| Compound | Method | Remark | Result |
|---|---|---|---|
| a-Ge45Sb18Te37 | r²SCAN+rVV10 | a learned potential made the glass; this method failed its lab check; its conductivities tend to be low | Allen-Feldman thermal conductivity (600 K) 0.167 W/(m K) |
| amorphous 57.1ZnO·22.1Al2O3·20.7Ga2O3 | r²SCAN+rVV10 | a learned potential made the glass; this method failed its lab check; its conductivities tend to be low | Allen-Feldman thermal conductivity (600 K) 0.938 W/(m K) |
| amorphous 41.9Al2O3·29.1La2O3·29.1BaO | r²SCAN+rVV10 | a learned potential made the glass; this method failed its lab check; its conductivities tend to be low | Allen-Feldman thermal conductivity (600 K) 0.793 W/(m K) |
| amorphous 24.2Ga2O3·42.2SnO2·33.5ZnO | r²SCAN+rVV10 | a learned potential made the glass; this method failed its lab check; its conductivities tend to be low | Allen-Feldman thermal conductivity (100 K) 0.465 W/(m K); Allen-Feldman thermal conductivity (150 K) 0.622 W/(m K); Allen-Feldman thermal conductivity (200 K) 0.730 W/(m K); Allen-Feldman thermal conductivity (250 K) 0.806 W/(m K); Allen-Feldman thermal conductivity (400 K) 0.925 W/(m K); Allen-Feldman thermal conductivity (500 K) 0.961 W/(m K) |
| amorphous 38Al2O3·27.8La2O3·19.4Y2O3·14.8HfO2 | r²SCAN+rVV10 | a learned potential made the glass; this method failed its lab check; its conductivities tend to be low | Allen-Feldman thermal conductivity (100 K) 0.396 W/(m K); Allen-Feldman thermal conductivity (150 K) 0.552 W/(m K); Allen-Feldman thermal conductivity (200 K) 0.665 W/(m K); Allen-Feldman thermal conductivity (250 K) 0.744 W/(m K); Allen-Feldman thermal conductivity (400 K) 0.869 W/(m K); Allen-Feldman thermal conductivity (500 K) 0.908 W/(m K) |
| amorphous Hf73Al27 oxynitride with 40% N | r²SCAN+rVV10 | a learned potential made the glass; this method failed its lab check; its conductivities tend to be low | Allen-Feldman thermal conductivity (600 K) 0.936 W/(m K) |
| amorphous Si22Zr18Zn6Te54 oxide | r²SCAN+rVV10 | a learned potential made the glass; this method failed its lab check; its conductivities tend to be low | Allen-Feldman thermal conductivity (600 K) 0.606 W/(m K) |
| amorphous 62.5SiO2·25Al2O3·12.5GeO2 | r²SCAN+rVV10 | a learned potential made the glass; this method failed its lab check; its conductivities tend to be low | Allen-Feldman thermal conductivity (100 K) 0.454 W/(m K); Allen-Feldman thermal conductivity (150 K) 0.642 W/(m K); Allen-Feldman thermal conductivity (200 K) 0.774 W/(m K); Allen-Feldman thermal conductivity (250 K) 0.869 W/(m K); Allen-Feldman thermal conductivity (400 K) 1.03 W/(m K); Allen-Feldman thermal conductivity (500 K) 1.09 W/(m K) |
| amorphous 62Ta2O5·24Nb2O5·14La2O3 | r²SCAN+rVV10 | a learned potential made the glass; this method failed its lab check; its conductivities tend to be low | Allen-Feldman thermal conductivity (600 K) 0.804 W/(m K) |
| amorphous 46.2Ta2O5·30.8BaO·7.7La2O3·15.4SiO2 | r²SCAN+rVV10 | a learned potential made the glass; this method failed its lab check; its conductivities tend to be low | Allen-Feldman thermal conductivity (600 K) 0.656 W/(m K) |
| a-Sb15Se85 | r²SCAN+rVV10 | a learned potential made the glass; this method failed its lab check; its conductivities tend to be low | Allen-Feldman thermal conductivity (100 K) 0.125 W/(m K); Allen-Feldman thermal conductivity (150 K) 0.131 W/(m K); Allen-Feldman thermal conductivity (200 K) 0.133 W/(m K); Allen-Feldman thermal conductivity (250 K) 0.134 W/(m K); Allen-Feldman thermal conductivity (400 K) 0.135 W/(m K); Allen-Feldman thermal conductivity (500 K) 0.135 W/(m K) |
| amorphous Si39Ge26Te35 | r²SCAN+rVV10 | a learned potential made the glass; this method failed its lab check; its conductivities tend to be low | Allen-Feldman thermal conductivity (100 K) 0.152 W/(m K); Allen-Feldman thermal conductivity (150 K) 0.166 W/(m K); Allen-Feldman thermal conductivity (200 K) 0.172 W/(m K); Allen-Feldman thermal conductivity (250 K) 0.176 W/(m K); Allen-Feldman thermal conductivity (400 K) 0.180 W/(m K); Allen-Feldman thermal conductivity (500 K) 0.181 W/(m K) |